Task: estimate the r2SCAN meta-GGA result for a (11-20) slab of CGeSiSn (P3m1) (film 7.4 angstroms in thickness).
Answer: conduction band minimum below the vacuum level 4.26 eV

Task: estimate the DFT (PBE) result for a (010) slab of CdF4Zn (Cmmm) (film 14.0 angstroms in thickness).
Answer: conduction band minimum below the vacuum level 5.34 eV

Task: estimate the r²SCAN+D4 result for a (110) slab of MgO2Zn (P4/mmm) (film 8.5 angstroms in thickness).
Answer: conduction band minimum below the vacuum level 2.71 eV

Q: What does PBE0@PBE give for a (100) slab of Se5Te (C2) (film 10.5 angstroms in thickness)?
A: The conduction band minimum below the vacuum level is 4.48 eV.

Q: What does PBE0@PBE give for a (010) slab of β-Ga2Se3 (Cc) (film 11.7 angstroms in thickness)?
A: The conduction band minimum below the vacuum level is 3.43 eV.

Q: What does r2SCAN meta-GGA give for a (111) slab of Mg3P2 (Pn-3m) (film 10.4 angstroms in thickness)?
A: The conduction band minimum below the vacuum level is 2.53 eV.

Q: What does DFT (PBEsol) give for a (0001) slab of β-Ge3N4 (film 7.7 angstroms in thickness)?
A: The conduction band minimum below the vacuum level is 5.14 eV.

Task: estimate the HSE06 hybrid DFT result for a (110) slab of half-Heusler AuSnY (film 4.7 angstroms in thickness).
Answer: conduction band minimum below the vacuum level 3.21 eV

Q: What does HSE06@PBE give for a (001) slab of MgO3Zn2 (Immm) (film 18.0 angstroms in thickness)?
A: The conduction band minimum below the vacuum level is 4.50 eV.

Q: What does PBE+D3(BJ) give for a (010) slab of As4Ba3Zn2 (C2/m) (film 4.5 angstroms in thickness)?
A: The conduction band minimum below the vacuum level is 2.28 eV.

Task: estimate the revTPSS result for an atomically thin sheet of CdS2Sn (R3m) (3-layer-thick film) (remark: doubtful).
Answer: conduction band minimum below the vacuum level 5.75 eV

Q: What does PBE+D3(BJ) give for an atomically thin sheet of AgP2S6Sc (P-31c) (1L nanosheet)?
A: The conduction band minimum below the vacuum level is 4.11 eV.

Q: What does r2SCAN meta-GGA give for a (001) slab of PbS4W (I41/a) (film 3.9 angstroms in thickness)?
A: The conduction band minimum below the vacuum level is 4.85 eV.

Task: estimate the PBE+D3 result for substitutional Si on the Sb site (3-fold site) in a sheet of Bi2S3Sb2SeTe2 (with 25% silicon).
Answer: conduction band minimum below the vacuum level 4.91 eV

Q: What does DFT (PBE) give for a (11-20) slab of B2NP (P3m1) (film 7.2 angstroms in thickness)?
A: The conduction band minimum below the vacuum level is 3.91 eV.

Task: estimate the DFT (PBE) result for a (100) slab of BaS2Te (P-421m) (film 10.8 angstroms in thickness).
Answer: conduction band minimum below the vacuum level 4.02 eV

Task: estimate the PBE+D4 result for a (11-20) slab of AlAsBBi (R3m) (film 5.9 angstroms in thickness).
Answer: conduction band minimum below the vacuum level 4.30 eV

Q: What does DFT-LDA give for a sheet of BiSbBr6 (R3) (1 layer)?
A: The conduction band minimum below the vacuum level is 4.56 eV.

Q: What does PBE+D3 give for a neutral Se antisite on the Te site (next to 1 Bi and 2 In) in a sheet of Bi2InSbSe3Te3 (20 atoms per supercell) (remark: doubtful)?
A: The conduction band minimum below the vacuum level is 4.77 eV.

As measured, CdS (P63mc) has an electron affinity of 4.5 eV (approximate value).
Task: estimate the DFT (PBE) result for a (11-20) slab of hexagonal CdS (film 6.3 angstroms in thickness).
Answer: conduction band minimum below the vacuum level 4.09 eV

Q: What does DFT (PBE) give for an atomically thin sheet of SSe7Sn4 (remark: doubtful)?
A: The conduction band minimum below the vacuum level is 5.31 eV.

Task: estimate the DFT (PBEsol) result for the (010) surface of Cd2SSe (Pmc21) (7.3 Å film).
Answer: conduction band minimum below the vacuum level 4.35 eV

Task: estimate the DFT (PBE) result for an atomically thin sheet of MoS4W (+2% in-plane biaxial strain).
Answer: conduction band minimum below the vacuum level 4.45 eV

Q: What does HSE06 hybrid DFT give for the (101) surface of TlSe (I4/mcm) (10.3 Å film)?
A: The conduction band minimum below the vacuum level is 4.19 eV.

Task: estimate the PBEsol+D3(BJ) result for a (11-20) slab of Hg2MgS3 (P3m1) (film 8.2 angstroms in thickness).
Answer: conduction band minimum below the vacuum level 4.60 eV

Q: What does DFT (PBEsol) give for a (11-20) slab of Al2PSb (R3m) (film 14.4 angstroms in thickness)?
A: The conduction band minimum below the vacuum level is 4.56 eV.

Q: What does DFT (PBEsol) give for a (11-20) slab of AgBrGaN (R3m) (film 8.3 angstroms in thickness)?
A: The conduction band minimum below the vacuum level is 5.46 eV.

Task: estimate the rVV10 result for a sheet of WMoSTe3 (C2/m) (1 layer) (remark: doubtful).
Answer: conduction band minimum below the vacuum level 3.67 eV

Task: estimate the optB86b-vdW result for a (010) slab of Ge3Si (Imm2) (13.1-Å-thick slab passivated with hydrogen).
Answer: conduction band minimum below the vacuum level 4.11 eV

Task: estimate the PBE0@PBE result for a (001) slab of GeO4Sn (P-421m) (film 18.3 angstroms in thickness).
Answer: conduction band minimum below the vacuum level 5.07 eV

Task: estimate the LAK result for a (11-20) slab of CNNaO (R3m) (film 6.9 angstroms in thickness).
Answer: conduction band minimum below the vacuum level 1.44 eV

Q: What does DFT-LDA give for a (010) slab of AlGaSb2 (Cm) (film 4.4 angstroms in thickness)?
A: The conduction band minimum below the vacuum level is 3.85 eV.